Calculated properties

formula & space group & case & functional & remark & result \\
\hline
gas-phase ion-pair formation e⁻ + BMe2Cl → BMe2⁺ + Cl⁻ + e⁻ & - & - & B2GP-PLYP-D3(BJ)//ωB97X-D3(BJ) & not checked against measurements & thermochemical threshold at 0 K 7.77 eV \\
HfZrO4 & Pc & F on O's site, polar orthorhombic phase, Hf and Zr in alternate (001) planes, charge 0, spin 1/2, on the O site with 1 Hf and 2 Zr at a mean 2.11 Å, about C1 symmetry, nucleus: F with 2 Zr at 2.20 to 2.30 Å, 1 Hf at 2.23 Å and 1 O at 2.47 Å, part of the defect, 2.2 Å from the atom with the most spin & PBEsol on HSE06 geometries & - & ∫(ρ↑ − ρ↓) dV over the atom's Voronoi cell 0.014 electrons \\
methylated a-SiO$_2$ slab modeling SiOCH, bearing 2.8 Si-CH$_3$ groups and 1.4 OH groups per nm² & - & reaction O-H* + SiH2I2 → O-SiH2I* + HI at a full inhibitor layer of (dimethylamino)trimethylsilane (bound by SiMe3(NMe2) + H* → SiC3H9* + C2H7N; 0.7 per nm²), 1.45 nm² cell, gas at 10 Pa & transition-state theory on r2SCAN+rVV10 & not checked against measurements; one patch of a glass that a learned potential made; the slab may have a lower form; with estimated vibrations & log10 of the net rate per site in s⁻¹ at 250 °C, for this reaction in the absence of competing ones -9.6; log10 of the net rate per site in s⁻¹ at 400 °C, for this reaction in the absence of competing ones -7.7; log10 of the net rate per site in s⁻¹ at 550 °C, for this reaction in the absence of competing ones -6.5 \\
low-density amorphous structure of InGaZnO$_4$ at 5.53 grams per cubic centimetre & - & O atom (bonded to 2 Ga and 1 Zn; 3.31 Å from the defect) at interstitial H (charge -1; as H on metal; nearest metals In at 1.9 Å, In at 2.0 Å, Zn at 2.2 Å, Ga at 3.2 Å and Zn at 3.3 Å) & LAK on r2SCAN geometries & such values missed their lab check; a learned potential made the glass; usually not the lowest form at this charge & ¹⁷O C_Q 4.57 MHz \\
β-silicon nitride & - & N-site S (S$_{\mathrm{N}}$), on the N site with 3 Si neighbours at a mean 1.74 Å, net spin 1 μB at charge -2 and 0 μB at charge -3, in a metastable form at charge -2 & r2SCAN & it has rearranged away from the named sites; one charge is never the lowest (negative U); a lower electronic state was found; such barriers missed their lab check, and real ones can be far lower & classical activation energy for electron capture at charge -2, from the CC diagram 0.00 eV; Marcus activation energy for electron capture by the defect in charge state -2 0.01 eV; Marcus barrier for valence-band hole capture by the -3 charge state 1.13 eV \\
amorphous indium gallium zinc oxide with an atomic ratio of In:Ga:Zn = 10:1:1 & - & O atom (bonded to 2 In and 1 Ga; 3.88 Å from the defect) at an O vacancy holding two H (charge 0; as two H on metals; the missing O was bonded to 3 In; nearest metals In at 1.7 Å, In at 2.3 Å, In at 2.3 Å, In at 3.1 Å and In at 3.6 Å) & r2SCAN & such values missed their lab check; a learned potential made the glass & ¹⁷O C_Q 5.84 MHz; EFG tensor asymmetry 0.23 \\
bare cubic TaN(100), distorted & - & F atom (in C4F6; bonded to C; F-C 1.29 Å; one of 2 alike) of reacted octafluorocyclobutane (split into C4F6 (on Ta) and 2 × F (on Ta)), coverage 0.65 per nm² & r2SCAN ΔSCF on r2SCAN+rVV10 geometries & its lab check passed, but had no case like this; the thin slab distorts; the surface is metastable, as it has a lower form; the slab is probably too thin, so it may be 0.4 eV off; other products may be lower & F 1s binding energy (referenced to the Fermi level, calibrated to one measured line) 689.24 eV \\
O adatom on a bare Pd(111) slab & - & coverage 0.95 per nm² & RPBE & - & shortest interfacial O-Pd bond, adsorbate O to substrate Pd 2.00 Å \\
molybdenum (Mo) & Im$\bar{3}$m, no. 229 & freestanding 1.1-nm-thick (100)-oriented thin film, 7 atomic layers, 300 K, current along [011] & PBEsol + non-self-consistent spin-orbit coupling on rescaled r2SCAN geometries & not checked against measurements; functionals differ widely on its moments & ballistic Landauer conductance per unit width at μ − E$_F$ = -0.2 eV 10.4 G₀/nm; ballistic Landauer conductance per unit width at μ − E$_F$ = -0.1 eV 13.4 G₀/nm; ballistic Landauer conductance per unit width at μ − E$_F$ = +0.1 eV 14.0 G₀/nm; ballistic Landauer conductance per unit width at μ − E$_F$ = +0.2 eV 14.1 G₀/nm \\
amorphous In-Ga-Zn oxide (In:Ga:Zn = 1:4:1) & - & Ga atom (neighbours O at 1.86, 1.87, 2.00 and 2.09 Å; nearest metal Ga at 3.01 Å; 1.81 Å from the defect) with the most spin in its sphere at an O vacancy (charge +1; the missing O was bonded to 3 Ga; nearest metals Ga at 1.8 Å, Ga at 2.0 Å, Ga at 2.2 Å, Ga at 3.1 Å and Zn at 3.1 Å) & LAK on r2SCAN geometries & not checked against measurements; a learned potential made the glass; it may ionize in a larger cell; the isotropic part lacks core polarization; this form is never the stable one in HSE06 & ⁶⁹Ga Fermi-contact hyperfine constant 2457 MHz; ⁶⁹Ga principal hyperfine coupling (smallest in magnitude) 2400 MHz; ⁶⁹Ga hyperfine principal value (intermediate in magnitude) 2406 MHz; largest-magnitude ⁶⁹Ga A-tensor principal component 2565 MHz \\
XeF$_2$ on the Ge(100)-(2×1):Cl surface, one Cl on every dimer atom & - & coverage 0.78 per nm², intact & rev-vdW-DF2//r2SCAN+rVV10 & not checked against measurements; at best metastable, as a reacted form is lower in r2SCAN+rVV10 & adsorption energy, defined as E(adsorbate/surface) − E(surface) − E(free adsorbate) -0.38 eV \\
Ga$_2$O$_3$ in the amorphous phase & - & Ga atom (neighbours O at 1.86, 1.92, 1.93 and 2.07 Å; H at 1.62 Å; nearest metal Ga at 2.95 Å; 1.62 Å from the defect) at an O vacancy holding one H (charge +1; as H on metal; the missing O was bonded to 3 Ga; nearest metals Ga at 1.7 Å, Ga at 2.0 Å, Ga at 2.0 Å, Ga at 2.9 Å and Ga at 3.1 Å) & r2SCAN ΔSCF & not checked against measurements; a learned potential made the glass; without the cell's charged background, about 0.2 eV higher per unit of positive charge & ΔBE(Ga 2p) relative to the Ga mean in the defect-free film 0.18 eV \\
interstitial H in amorphous In-Ga-Zn-O with an In:Ga:Zn atomic ratio of 2:1:3 & - & charge +1, as a hydroxyl whose O is bonded to Zn at 2.06 Å, In at 2.28 Å, In at 2.38 Å, with the next O 2.13 Å from H & r2SCAN & a learned potential made the glass; this method's wavenumbers just missed their lab check & O-H stretching mode frequency (harmonic) 3465 cm⁻¹; O-H bond length 0.981 Å; Bader atomic charge of H 0.60 e \\
the aqueous conversion of [In(S2O3)(H2O)5]⁺ (octahedral, singlet, ligand bound by 1 S) to [In(S2O3)(H2O)6]⁺ (pentagonal bipyramidal, singlet, ligand bound by 1 S) & - & balanced by liquid water; ligand, in any protonation state: thiosulfate & ωB97M-V/SMD//B3LYP-D4 with no outer waters & not checked against measurements & ΔG⦵ at 25 °C 21.0 kJ/mol \\
perovskite cell of 8 SrTiO$_3$ units with co-substitution of 1 Ti by Al and 1 O by F & - & lowest arrangement found, stress-free, space group P1, pseudocubic axes a ≤ b ≤ c & LDA & the same calculation in r2SCAN+rVV10 missed its lab check; the cell is polar, so this may be a frozen ferroelectric's response; omits the quantum motion that keeps real SrTiO3 non-polar & soft-mode frequency (E ∥ a) 100 cm⁻¹; b-axis soft-mode frequency 100 cm⁻¹; polar soft-mode frequency ω$_{SM}$ along c 33 cm⁻¹; proportion of the ionic dielectric response along a arising from the soft phonon 0.24; soft-mode share of the b-axis lattice permittivity 0.11; c-axis soft-mode contribution normalized to the c-axis ionic dielectric constant 0.13 \\
monoclinic HfO2 & P21/c & As on Hf's site, net spin 1 μB at charge 0 and 0 μB at charge -1 & DD-r2SCAN & one charge is never the lowest (negative U); the host also self-traps holes; such values missed their lab check & emission linewidth at 0 K for hole capture by the -1 charge state 0.49 eV \\
cleavage of the MnO–O bond in gas-phase MnO$_2$ & - & - & B2GP-PLYP-D3(BJ)//ωB97X-D3(BJ) & not checked against measurements; spin-contaminated & bond cleavage energy at 0 K 4.30 eV \\
HNEtMe adsorbed on bare TiN(100) & - & coverage 0.86 per nm², intact & vdW-DF2 & - & shortest interfacial N-Ti bond, adsorbate N to substrate Ti 2.45 Å \\
interstitial Na in a-C:H (36 at.% H) & - & charge +1, mean over cells & HSE06 on r2SCAN geometries & not checked against measurements; the glass is a bond-switching model & migration barrier over 10 Å from the lowest-energy site 0.86 eV \\
the reaction Rh(acac)(CO)2* + H* → Rh(CO)2* + Hacac* on Rh(111) & - & Hacac: acetylacetone (enol), acac: acetylacetonate & RPBE//rev-vdW-DF2 & the saddle is only one stage's, and another may be higher; DFT didn't follow the whole path & activation barrier from reactants adsorbed at infinite separation 1.16 eV \\
rutile GeO2 & P42/mnm & Si on Ge's site next to a vacancy of O, charge 0 & r2SCAN & the vacancy's electrons may be shared out unevenly & q$_{Bader}$(O) for one atom 3.6 Å from the defect center -1.28 e \\
InLi$_2$Mg & Fm$\bar{3}$m, no. 225 & (110) top surface, current along [1-10], single crystal with fully diffuse surfaces & r2SCAN + a Boltzmann size-effect model & not checked against measurements; its bulk resistivity comes from a calculation that missed its lab check & ρ(295 K) of a square wire, w = h = 5 nm 33.2 μΩ cm; ρ(295 K) of a square wire, w = h = 10 nm 20.8 μΩ cm; ρ(295 K) of a square wire, w = h = 20 nm 14.5 μΩ cm \\
the aqueous cleavage of the Si-Ge bond of SiF3-GeH3 (a cluster model of SiGe) by OH⁻ & - & 3 further explicit waters, etchant at 1 mol/L, associative path & ωB97M-V/SMD//B3LYP-D4 & this method missed its lab check; ωB97M-V's barriers for Ge and SiGe are far above those from measured etch rates & gas-phase electronic contribution to ΔG‡ at 25 °C 35.2 kJ/mol; continuum solvation contribution to the Gibbs energy of activation at 25 °C 23.5 kJ/mol; zero-point vibrational energy (ZPVE) contribution to the Gibbs energy of activation at 25 °C -8.3 kJ/mol; thermal enthalpy term in the activation free energy at 25 °C -0.9 kJ/mol; contribution of the entropy of activation to ΔG‡ at 25 °C (−TΔS‡) 0.9 kJ/mol \\
conversion of [Al(OH)$_3$(NH$_2$)]⁻ and HF to [AlF(OH)$_3$]⁻ and NH$_3$ in water & - & undissociated molecules at 1 mol/L in pure water, no explicit solvent & LC-ωPBE-D3(BJ)/SMD//B3LYP-D4 & checked against only a few measurements; the continuum hydrates HF too weakly; continuum solvation is poor at so high a charge & G(products) − G(reactants) at 25 °C -140.1 kJ/mol \\